First-principles data

## Al1 Au6 Ba2 In1 in #12
r²SCAN results
imaginary dielectric function ε$_{2}$ (interband only) at 0.5 eV: 59
imaginary dielectric function ε$_{2}$ (interband only) at 0.75 eV: 45
imaginary dielectric function ε$_{2}$ (interband only) at 1 eV: 48
imaginary dielectric function ε$_{2}$ (interband only) at 1.25 eV: 28
imaginary dielectric function ε$_{2}$ (interband only) at 1.5 eV: 20
imaginary dielectric function ε$_{2}$ (interband only) at 2 eV: 15

## NaLiPaBr6 in P-31c
r2SCAN+rVV10 results
sodium electric field gradient (V$_{zz}$): -0.023 ×10²¹ V/m²
quadrupole asymmetry parameter for sodium: 0.00
absolute value of the nuclear quadrupole coupling constant of sodium: 0.058 MHz
maximum sodium nuclear quadrupole resonance (NQR) frequency: 0.029 MHz
lithium electric field gradient (V$_{zz}$): -0.009 ×10²¹ V/m²
quadrupole asymmetry parameter for lithium: 0.00

## Hf6PdSn in Pm-3
r²SCAN results
bulk modulus B: 118 GPa

## Hf1 Nb1 Ru2 in #123
r²SCAN results
average net Bader charge per Hf atom: 1.56 e
average net Bader charge per Nb atom: 1.11 e
average net Bader charge per Ru atom: -1.34 e

## ThIn in Pbcm
r²SCAN results
imaginary dielectric function ε$_{2}$ (interband only) at 3 eV: 11
imaginary dielectric function ε$_{2}$ (interband only) at 5 eV: 8.3

## Cr1 P2 S7 Tl1 in #5
r²SCAN results
first-neighbor distance r(P–S): 2.01 Å
first-neighbor distance r(Cr–S): 2.42 Å
first-neighbor distance r(Tl–S): 3.37 Å

## Ca4 N8 Ta3 Ti1 in #166
r²SCAN results
per-atom electron population of the occupied Ti(3d) states: 2.3
E$_{F}$-referenced center of mass of the occupied Ti 3d partial DOS: -3.92 eV
per-atom electron population of the occupied Ta(5d) states: 2.9
E$_{F}$-referenced center of mass of the occupied Ta 5d partial DOS: -4.94 eV
per-atom electron population of the occupied N(2p) states: 4.4
E$_{F}$-referenced center of mass of the occupied N 2p partial DOS: -4.57 eV

## Mg4Zn3Ga4 in P2/m
r²SCAN results
ħω_p (intraband, unscreened): 7.58 eV
lowest bare plasma energy over all polarisations: 5.72 eV
first (lowest) plasmon energy: 12.83 eV
localized surface plasmon resonance quality factor −ε$_{1}$/ε$_{2}$ at 633 nm: 0.44
total solar absorptance of an opaque surface: 20 %
fraction of daylight transmitted by a 10-nm-thick film: 12 %

## Pd2Ag in I4/mmm
r²SCAN results
intensity reflection coefficient at 450 nm: 55 %
intensity reflection coefficient at 550 nm: 62 %
intensity reflection coefficient at 633 nm: 65 %
intensity reflection coefficient at 650 nm: 66 %

## Au1 Pt1 Sc1 Y1 in #216
r²SCAN results
imaginary dielectric function ε$_{2}$ (interband only) at 0.5 eV: 41
imaginary dielectric function ε$_{2}$ (interband only) at 0.75 eV: 17
imaginary dielectric function ε$_{2}$ (interband only) at 1 eV: 11
imaginary dielectric function ε$_{2}$ (interband only) at 1.25 eV: 7.4
imaginary dielectric function ε$_{2}$ (interband only) at 1.5 eV: 7.1
imaginary dielectric function ε$_{2}$ (interband only) at 2 eV: 5.8

## Ni2 Rh1 V2 in #12
r²SCAN results
first-neighbor distance r(V–Ni): 2.51 Å
first-neighbor distance r(V–Rh): 2.53 Å

## In1 La2 Pd4 Sn3 in #115
r²SCAN results
lanthanum electric field gradient (V$_{zz}$): 3.55 ×10²¹ V/m²
quadrupole asymmetry parameter for lanthanum: 0.41
absolute value of the nuclear quadrupole coupling constant of lanthanum: 17.7 MHz
maximum lanthanum nuclear quadrupole resonance (NQR) frequency: 3.72 MHz
indium electric field gradient (V$_{zz}$): -5.98 ×10²¹ V/m²
quadrupole asymmetry parameter for indium: 0.00